compound & space group & theory & magnitude of the largest Fe magnetic moment within atomic spheres [Bohr magnetons] & magnitude of the largest Co magnetic moment within atomic spheres [Bohr magnetons] & magnitude of the largest O magnetic moment within atomic spheres [Bohr magnetons] \\
\hline
Sr2Ca2CoFe3O12 & Pm & HSE06 hybrid DFT & 3.57 & 2.61 & 0.16 \\